Simulation summary

| crystal | symmetry | case | functional | remark | result |
|---|---|---|---|---|---|
| YSc3Cu4 | P4/mmm | - | r2SCAN | - | volume 17.9 Å^3/atom |
| V5Al | Cmmm | at 10 GPa | HSE06 | without LO-TO splitting | top zone-centre optical mode 420 cm⁻¹ |